Simulation summary

ZrCuSn (Pnma) / HSE06 (remark: doubtful: it includes the strain energy of another functional's geometry) / enthalpy of formation -0.48 eV/atom
RuOsTe4 (P2/m), (110) slab, film thickness 12.8 Å / HSE06 / electron affinity 3.90 eV
MgScCrS4 (Imma), zirconium on the scandium site, 1-in-4 replacement / HISS (remark: doubtful: the moment doesn't fit the electron count, so bands are partly filled on this k-mesh) / calculated widest band gap in the vicinity of the Fermi level 2.525 eV / calculated energy gap between occupied and unoccupied states 0.000 eV / net spin magnetic moment per cell 12.5 μB / maximum atom-resolved spin moment 3.167 μB
Sr4AsPClBr (P2/m) / PET-OMAD-S (machine-learned potential) / bulk modulus B0 30 GPa
ZrMoO4 (I41/amd), (110) surface, 8.8 Å film / LDA (remark: doubtful) / electron affinity 3.62 eV
Zr2WSi2 (P4/mbm), (100) surface, 13.3 Å film / r2SCAN / mean distance to the closest neighbouring atom 2.573 angstrom / geometric slab thickness excluding atomic radii 12.13 angstrom / minimum interatomic distance 2.426 angstrom
BeHg3Te4 (I-42m), (100) slab, film thickness 15.7 Å / LAK (remark: doubtful: the cells may differ in a second way, such as a distortion that only some of them made, so their differences needn't come from the stated change) / electron affinity 4.05 eV
Li4UO5 (I4/m), (110) slab, film thickness 14.2 Å / sX-LDA / IP 6.75 eV
RhAuCu2 (P4/mmm), neutral Au vacancy, 32-atom cell, from the pure elements / SevenNet-0 (machine-learned potential) / formation enthalpy 0.36 eV
ScHfRuIr (Imm2) / r2SCAN+SOC / cell volume per atom 16.7 Å³/atom
GaAl4N2As3 (R3m) / PET-OMAD-S (machine-learned potential) / single-crystal elastic constant C44 35.34 GPa / Poisson's ratio νH in the Hill approximation 0.339 / empirically estimated Vickers hardness 4.785 GPa / aggregate compressional wave velocity VP 5.656 km/s / transverse acoustic velocity vT in polycrystalline form 2.792 km/s / elastic-constant Debye temperature TD 358.9 K
Co2Pt2NiAl, (010) slab, film thickness ~7 Å, plane indexed on the ordered lattice, Fe replacing the outermost Al atoms / HISS / mean density of states in a window of roughly ±0.2 eV centred on EF 0.249 states/eV per atom / spin polarization near the Fermi level -5.09 % / maximum atom-resolved spin moment 3.484 μB
fluorite UO2, hydrogen on the oxygen site, 1-in-16 replacement / PBEsol / substitutional energy 4.70 eV
PtNi8 (I4/mmm), (100) slab, film thickness 3.7 Å / r2SCAN / electron work function 4.25 eV
LiBC4N4 (P-43m), zinc on the boron site, 1-in-4 replacement / LDA / net spin magnetic moment per cell 0.999 μB / maximum atom-resolved spin moment 0.137 μB
B11 TiAu (P4/nmm) / SOGGA / mean density of states in a window of roughly ±0.4 eV centred on EF 0.573 states/eV per atom
MoGeO4 (I4_1md), (110) slab, film thickness 4.5 Å / LDA / IP 7.08 eV
CoPt4Zn (P4/mmm) / r2SCAN (remark: doubtful: it includes the strain energy of another functional's geometry) / enthalpy of formation -0.29 eV/atom
chalcopyrite CuAlTe2, niobium on the copper site, 1-in-8 replacement / r2SCAN / calculated widest band gap in the vicinity of the Fermi level 0.454 eV / calculated energy gap between occupied and unoccupied states 0.000 eV [measured: undoped CuAlTe2 (chalcopyrite, I-42d): band gap 2.06 eV (300 K)]
Li2RhGa (F-43m), neutral missing lithium atom (next to 4 Ga and 4 Li), 32-site supercell / rSCAN / mean density of states in a window of roughly ±0.4 eV centred on EF 0.317 states/eV per atom
K4H3F (Pm-3m), neutral K vacancy (next to 2 F and 4 H), 32-atom cell / r2SCAN / net spin magnetic moment per cell 0.999 μB / maximum atom-resolved spin moment 0.067 μB
Cd8Hg2Te3SSe6 (Pm) / PET-OMAD-S+D3(BJ) (machine-learned potential) / transverse acoustic velocity vT in polycrystalline form 1.419 km/s / elastic-constant Debye temperature TD 156.1 K
LaBiRu2O6 (R3) / v2-sregTM / mean density of states in a window of roughly ±0.4 eV centred on EF 0.751 states/eV per atom
SrAg2Te2 (P-3m1), (11-20) slab, film thickness 9.3 Å / HSE06 / surface energy per unit area 0.35 J m-2
WAs (I41md) / r2SCAN / cell volume per atom 16.3 Å³/atom
ZrMnIrGe (F-43m) / SevenNet-l3i5 (machine-learned potential) / cell volume per atom 15.0 Å³/atom
GdTlTe2 (R-3m), (11-20) surface, 8.8 Å film / SevenNet-0 (machine-learned potential) / surface energy per unit area 0.43 J m-2
Rb2NaP (P6_3/mmc), (10-10) slab, film thickness 9.1 Å / r2SCAN (remark: doubtful: the gap is so narrow that the bands may be crossed or inverted) / calculated band gap Eg 0.11 eV
ZrNi4P2 (P4_2/mnm), neutral missing zirconium atom, 28-site supercell / HSEsol / mean density of states in a window of roughly ±0.4 eV centred on EF 0.469 states/eV per atom
ε-HFeO2 (Pmn2_1), (100) slab, film thickness 8.3 Å / LDA / mean density of states in a window of roughly ±0.2 eV centred on EF 0.853 states/eV per atom / spin polarization near the Fermi level -40.78 % / maximum atom-resolved spin moment 3.533 μB
PdNi4, (100) slab, roughly 7 Å in thickness, corresponding to a {211} face of the cubic parent / PBEsol / mean density of states in a window of roughly ±0.2 eV centred on EF 1.742 states/eV per atom / spin polarization near the Fermi level -78.70 % / maximum atom-resolved spin moment 0.749 μB
Pd9Ag2Sn (P4/mmm), neutral helium interstitial, 24-site supercell / r2SCAN / mean density of states in a window of roughly ±0.4 eV centred on EF 0.770 states/eV per atom